BEEF-vdW gives RbHS (R3m) (at 3 GPa) an enthalpy difference with respect to the Cmcm structure of 8.710 meV atom⁻¹.